First-principles data

low-density a-InGaZnO4 (ρ = 5.53 g/cm³), Ga atom (bonded to 4 O; to 5 O without the defect; 3.81 Å from the defect) at an O vacancy holding one H (charge -1; as H on metal; the missing O was bonded to 1 In and 2 Ga; nearest metals Ga at 1.6 Å, In at 2.3 Å, Ga at 2.6 Å, Zn at 3.5 Å and Ga at 3.5 Å); r²SCAN (remark: not checked against measurements; a learned potential made the glass; metals trap two of the electrons, and in HSE06 such forms are almost never as stable as charge +1; includes a lasting rearrangement of the glass; without the cell's charged background, about 0.2 eV higher per unit of positive charge; with the core hole its sign may differ); Ga 1s BE shift (initial state only) vs. mean Ga BE of the defect-free film 0.00 eV; Ga 1s binding energy shift in the initial-state approximation, relative to the same atom without the defect -0.43 eV